We ran r2SCAN0 on YRhTe (space group F-43m) (-2.4% biaxial strain in the (111) plane, other dimensions held) and found that its computed smallest direct gap is 1.924 eV.